DFT results

| Crystal | Symmetry | System | Method | Result |
|---|---|---|---|---|
| AlGaO3 | R3c | neutral Ga vacancy, 40-atom cell | LDA | net spin magnetization integrated over the cell 3 μB; largest atomic spin magnetic moment 0.508 μB |
| Ta2TiVB4 | P2/m | - | PET-OMat-S (machine-learned potential) | average volume per atom 11.4 Å³/atom |